4H-SiC, complex of vanadium substituting for Si and a vacant C site, C at the h site, Si at the k site, total moment 1 μB for q = +2 and 2 μB for q = +1, metastable geometry for q = +1; HISS (remark: such values missed their lab check); luminescence band width at 0 K for capture of an electron by the defect with charge +2 0.41 eV
the gas-phase protolysis Pt(MeCp)(CH3)(OH)2 + H2O → Pt(MeCp)(OH)3 + CH4; transition-state theory with Eckart tunneling on ωB97M-V//ωB97X-D3(BJ) (remark: this method missed its lab check on rates); log10 of the per-collision reaction probability at 100 °C in the high-pressure limit -33.1; log10 of the per-collision reaction probability at 200 °C in the high-pressure limit -27.2; log10 of the per-collision reaction probability at 300 °C in the high-pressure limit -23.3; log10 of the per-collision reaction probability at 400 °C in the high-pressure limit -20.6
free-standing α-PbO2-type (Pbcn) GeO2(001) slab with 8 cation layers, indexing cell: 4.3 × 5.3 × 4.8 Å, adsorbates: none; r2SCAN+rVV10 (remark: not checked against measurements); mean effective coordination number CN_eff for cation plane 1 from the top surface and its counterpart from the bottom surface 4.8
parallel bilayer of CdI2-type PbCl2 in AbC CaB stacking, stacking sequence read from the bottom up, capital letters denote anions; r2SCAN+rVV10 (remark: not checked against measurements); stacking energy relative to AbC AbC 77.26 meV per unit cell; spacing of the atomic planes bounding the van der Waals gap 3.678 Å
O-vacancy defect near the interface of an amorphous HfO2 film on amorphous SiO2 (model #2), 1.2 Å into the amorphous SiO2 from interface 1, total charge 0, reaction: Si-Si + H2O → Si-OH + H-Si; HISS (remark: one path at one site in one model; not checked against measurements); initial-state energy relative to the isolated neutral site and gas-phase H2O -0.20 eV; TS energy referenced to the separated reactants, neutral site and gas-phase H2O 2.04 eV; final-state energy relative to the isolated neutral site and gas-phase H2O -0.49 eV
reaction Ru(Me-amd)2(CO)2* → Ru(Me-amd)2(CO)* + CO* on Ru(0001) precovered with 3.8 NH per nm², 1.59 nm² cell, Me-amd: N,N'-dimethylacetamidinate; optB88-vdW//rev-vdW-DF2 (remark: the same calculation in rev-vdW-DF2 missed its lab check on clean surfaces' barriers); energy barrier for the surface reaction from the adsorbed initial state 0.33 eV; apparent activation barrier, referenced to the gas-phase reactant -3.29 eV
Ga–O bond cleavage in Ga(OH)2(H2O)-OGa(OH)2(H2O) (a cluster model of Ga2O3) by HF2⁻ in aqueous solution, plus 3 explicit H2O, etchant conc. 1 M, route beginning with attachment of the incoming group to the metal; LC-ωPBE-D3(BJ)/SMD//B3LYP-D4 (remark: this method missed its lab check; includes the metal's uptake of water; the metal may hold too few waters; forms with a further bridge, which can be much lower, were left out); Gibbs free energy of association of the separated reactants into the reactant complex at 25 °C 7.0 kJ mol⁻¹; Gibbs energy of activation Δ‡G for TS1 measured from the isolated reactants (formation of the Ga-F bond, 25 °C) 16.4 kJ mol⁻¹; ΔG of the first intermediate (bond unbroken, new non-aqua ligand on the metal) vs. separated reactants at 25 °C -12.2 kJ mol⁻¹
Mo3Si (space group Pm-3n), bound He–vacancy pair, with the vacancy on the Si site,; DFT-r2SCAN (remark: not checked against measurements); log10 of the vacancy concentration per host atom required to trap 50% of the He at 100 °C -44.9; log10 of the vacancy concentration per host atom required to trap 50% of the He at 400 °C -25.4; log10 of the vacancy concentration per host atom required to trap 50% of the He at 800 °C -16.3
indium zinc oxide (amorphous, 1 In per 2 Zn), O atom (of a hydroxyl; neighbours Zn at 1.88 Å (which has 4 O), In at 2.13 Å (5 O); H at 1.016 Å; 1.02 Å from the defect) at interstitial H (charge +1; as a hydroxyl; nearest metals Zn at 2.3 Å, In at 2.7 Å, Zn at 2.8 Å, In at 2.9 Å and Zn at 3.0 Å); HSE06 on r2SCAN geometries (remark: such values missed their lab check; a learned potential made the glass; includes a lasting rearrangement of the glass; the sign means little, as η is near 1); ¹⁷O NMR quadrupolar coupling parameter C_Q -4.19 MHz; electric field gradient asymmetry parameter 0.93
the aqueous cleavage of the Si-H bond of Si(OH)3-H by OH⁻ with N(CH3)4⁺, 3 further explicit waters, etchant at 1 mol/L, its parts already together, associative path; r2SCAN-D4/SMD//B3LYP-D4 (remark: this method missed its lab check; B3LYP-D4 and ωB97M-V disagree, so the saddle may be misplaced); activation free energy at 25 °C (largest rise from the reactants or any earlier minimum) 54.9 kJ mol⁻¹; decadic logarithm of the Eyring–Polanyi rate per bond in s⁻¹ at 25 °C with the pre-formed etchant complex at 1 mol dm⁻³ 3.2
a-In–Ga–Zn–O with cation ratio In:Ga:Zn = 2:1:2, O atom (bonded to 2 In and 1 Zn; 3.13 Å from the defect) at an O vacancy (charge 0; the missing O was bonded to 2 In and 2 Ga; nearest metals In at 1.9 Å, Ga at 2.1 Å, Ga at 2.2 Å, In at 2.4 Å and Zn at 2.9 Å); LAK on r2SCAN geometries (remark: such values missed their lab check; a learned potential made the glass; it may ionize in a larger cell); ¹⁷O NMR quadrupolar coupling parameter C_Q -4.19 MHz
gaseous Ti(OtBu)4, name: tetrakis(tert-butoxo)titanium; PBE0-D3(BJ)//ωB97X-D3(BJ) (remark: not checked against measurements); ionisation energy (vertical) 8.57 eV; adiabatic ionisation potential (AIP) 8.15 eV; EA (adiabatic) 0.42 eV; E(neutral) − E(anion) at the anion's equilibrium geometry 1.17 eV
gas-phase dissociative electron attachment e⁻ + CrO2(OH)(OtBu) → CrO2(OtBu)⁻ + OH; B2GP-PLYP-D3(BJ)//ωB97X-D3(BJ) (remark: not checked against measurements; the double hybrid and the other functionals disagree); Eth (thermochemical, 0 K) 2.53 eV
wurtzite AlN, Cr substituting for Al (Cr_{Al}), q = -1, S = 2, approx. C3v; r2SCAN on HSE06 geometries; integrated spin density summed over all Al sites 0.19 electrons; integrated spin density summed over all Cr sites 3.52 electrons; integrated spin density summed over all N sites 0.29 electrons
O vacancy in the interfacial region between Al2O3 and the In-terminated InAs(001) substrate, 1.1 Å into the amorphous Al2O3 from interface 2, the lower cation-terminated (001) face of InAs against Al2O3, at a site bonded to 2 Al + 1 In; DFT-HSE06 (remark: one site in one model); total spin moment in charge state +1 1 μ_B; shortest Al-In distance across the vacancy in charge state +1 3.07 Å; Hirshfeld spin moment of the In atom carrying the most spin, charge state +1 0.32 μ_B
clean NiSi(010) surface (indexed in Pnma with b as the shortest axis), C atom (bonded to 3 H and C; one of 6 alike) of intact adsorbed W(NtBu)2(NMe2)2, adsorbed at a surface density of 0.44 × 10¹⁴ per cm²; r2SCAN on r2SCAN+rVV10 geometries (remark: the thin slab distorts; the surface is metastable, as it has a lower form; partly dissociated, with a bond stretched by over 18%; a charge-transfer final state, so the main line may lie higher); net Bader charge of the core-ionized carbon atom, core-hole charge included -1.09 e; number of electrons gained by the adsorbate on core-hole formation from Bader analysis, which overestimates the charge transfer 0.54
gaseous Pt(SiCl2CH3)(CH3)2Cp; ωB97X-D3(BJ); permanent electric dipole moment (μ) 3.05 D
a-HfO2 between two TiN(001) contacts, Ti atom (bonded to 1 H at 1.76 Å and 5 N at 2.03 to 2.15 Å; bonded to the added H; in the electrode's outer plane) at interstitial H (1.6 Å into the amorphous HfO2 from the electrode's outer plane) in a stack; r2SCAN ΔSCF (remark: atoms' shifts narrowly missed their lab check; one small model of the interface; the stack has a lower, rebuilt form; includes a wider rearrangement of the stack; atoms move off their sites); Ti 2p BE shift vs. the same atom without the defect -0.27 eV
gaseous Ge(vinyl)2, name: divinylgermanium; binary-encounter-Bethe (BEB) theory on G0W0 levels//ωB97X-D3(BJ) (remark: not checked against measurements); Maxwellian EII rate coefficient at kT_e = 2 eV 7.2e-16 m³/s; Maxwellian EII rate coefficient at kT_e = 3 eV 4.8e-15 m³/s; Maxwellian EII rate coefficient at kT_e = 5 eV 2.6e-14 m³/s; Maxwellian EII rate coefficient at kT_e = 10 eV 1.2e-13 m³/s
cation–anion codoped Pca2₁ ZrO2 (V on 3.12% of cation sites, N on 1.56% of anion sites), no applied stress, one SQS realization with cell contents Zr31VO63N; DFT (LDA) (remark: not checked against measurements); bulk modulus (Voigt–Reuss–Hill average) 183 GPa; VRH shear modulus 100 GPa
ZnEt2 adsorbed on β-Si3N4(0001) with 6.0 Cl and 6.0 NH per nm², coverage 0.67 per nm², reacted: split into ZnC2H5Cl (with Cl from the surface, unbound) and C2H5 (on Si), 1 Zn-C bond opened; ωB97M-V//r2SCAN+rVV10 (remark: not checked against measurements; other products may be lower); reaction energy for chemisorption from the gas, with reaction at the surface (negative = exothermic) -1.25 eV
OH-terminated amorphous InGaZnO4 (6.9 OH nm⁻²), band of the O-H stretch of weakly hydrogen-bonded OH bonded to Ga and In (one mode per cell) at the reacting site before the step O-H* + O-Si(SiCl3)Cl2* → (O)2Si(SiCl3)Cl* + HCl (earlier: Si2Cl6 binds at O-H and loses Cl as HCl; SiCl3 = trichlorosilyl), simulation cell of 1.2 nm²; DFT-PBEsol (remark: not checked against measurements; one small patch, and a learned potential made the glass); IR intensity per cell from the dynamic dipole normal to the surface 42 km/mol
bixbyite Y2O3, complex of N substituting for O and N substituting for O (N_{O}–N_{O}), charge -1, spin 1/2, about C2 symmetry, nucleus: Y with 1 N at 2.29 Å and 5 O at 2.29 to 2.34 Å, 2.29 Å from the atom with the most spin, mean of 2 alike; PBEsol on HSE06 geometries (remark: this charge is never the stable one; the isotropic part lacks core polarization); ⁸⁹Y Fermi contact coupling a_iso 1.82 MHz; axial component b of the ⁸⁹Y hyperfine tensor (where A∥ = a + 2b) -0.29 MHz
H3PO4-assisted Si-O hydrolysis step in aqueous etching of SiO2 (modeled by the Si(OH)3-OSiH3 cluster), associative pathway, 3 additional explicit waters, etchant concentration 1 mol/L; LC-ωPBE-D3(BJ)/SMD//B3LYP-D4 (remark: this method missed its lab check); Gibbs free energy change for forming the third intermediate (adduct) from the isolated reactants at 25 °C 67.2 kJ mol⁻¹
clean Co(0001), surface Co atom (bonded to 9 Co, and to C of the adsorbate; 0.1 Å above the adsorbate-free surface's top heavy atom; one of 5 alike) beside the adsorbed product of the step ZnEt* → Zn* + Et* (earlier: ZnEt2 dissociates at its bond to Et), adsorbed at a surface density of 1.19 × 10¹⁴ per cm²; RPBE ΔSCF on r2SCAN+rVV10 geometries (remark: its lab check passed, but had no case like this; the product may have lower forms; about the mean of a spin-split line); cobalt 2p3/2 core-electron binding energy shift (ΔCEBE) from the same level in the substrate -0.16 eV
ZrO2, polar orthorhombic Pca21 structure, O sublattice 3.12% vacant with no charge compensation, in-plane lattice fixed to that of the (001)-oriented polar phase under +2% biaxial strain, own lowest-energy orientation, Zr32O62 supercell; DFT-r2SCAN (remark: not checked against measurements); relative energy with respect to the ferroelectric Pca2_1 film -6.7 meV per formula unit
diamond cubic Si (space group Fd-3m), In on Si's site next to Pt on Si's site, charge 0, spin 1/2, about Cs symmetry, nucleus: Pt with 3 Si at 2.32 to 2.34 Å and 1 In at 2.63 Å, part of the defect, 2.34 Å from the atom with the most spin; DD-PBE0 on HSE06 geometries (remark: transition-metal guests' couplings missed their lab check; much of the isotropic part may be the PAW potential's error; the orbital term is left out, and may be large); isotropic ¹⁹⁵Pt hyperfine coupling constant A_iso -201 MHz
hydroxylated hexagonal La2O3(0001) surface at a coverage of 10.0 OH nm⁻², surface O atom (bonded to H and 2 La; accepting an H bond from O, donating an H bond to O; 0.4 Å below the adsorbate-free surface's top heavy atom) beside the adsorbed product of the step OH* + H2O2 → OOH* + H2O, adsorbed at a surface density of 0.83 × 10¹⁴ per cm²; r2SCAN ΔSCF on r2SCAN+rVV10 geometries (remark: its lab check passed, but had no case like this; one of several forms of this termination; the surface is metastable, as it has a lower form; the substrate's O line converged slowly; the product may have lower forms; a little less sure, as it converged slowly); oxygen 1s core-electron binding energy shift (ΔCEBE) from the same level in the substrate 2.34 eV; core-hole screening contribution to the O 1s BE shift relative to the substrate signal 1.32 eV
Si2Cl6* → 2 SiCl3* over Co–Si-terminated CoSi(100) bearing 3.4 CO per nm², A = 1.17 nm²; harmonic transition-state theory on RPBE//rev-vdW-DF2 (remark: only an estimate, as no saddle converged; may be too fast, as any rise to the separated fragments isn't counted; the reactant is unbound in this method, so this means little); 200 °C forward rate constant, log10(k/s⁻¹) 1.0; 300 °C forward rate constant, log10(k/s⁻¹) 3.1; 400 °C forward rate constant, log10(k/s⁻¹) 4.5
zinc-blende BN, complex of S substituting for N and a vacant B site (S_{N}–Va_{B}), charge -1, spin 1/2, about C3v symmetry, nucleus: N with 3 B at 1.49 to 1.51 Å, 2.35 Å from the atom with the most spin, mean of 3 alike; DD-PBE0 on HSE06 geometries; ¹⁴N isotropic hyperfine coupling constant 24.4 MHz; ¹⁴N anisotropic hyperfine constant b (A∥ = a + 2b) 8.72 MHz; quadrupolar coupling constant CQ for nitrogen-14 -2.06 MHz; Voronoi spin population of the atom 0.156 electrons
amorphous Al2O3 with 7.2 OH per nm², Al atom (in C2H6Al; bonded to 2 C, and to 2 O of the surface) of the adsorbed product of the step O-H* + AlMe3 → O-AlMe2* + CH4, coverage 0.90 per nm²; PBEsol ΔSCF on r2SCAN+rVV10 geometries (remark: not checked against measurements; one small patch, and a learned potential made the glass; the surface is metastable, as it has a lower form; the product may have lower forms); Al 2p3/2 chemical shift referenced to Al bonded to 3 C in trimethylaluminum (TMA) vapor -0.87 eV
gaseous Co(NH2)(iPr-amd), name: amido(N,N'-diisopropylacetamidinato)cobalt; r2SCAN-D4//ωB97X-D3(BJ) (remark: not checked against measurements); vertical electron affinity (VEA) 0.36 eV; EA (adiabatic) 0.55 eV; E(neutral) − E(anion) at the anion's equilibrium geometry 1.09 eV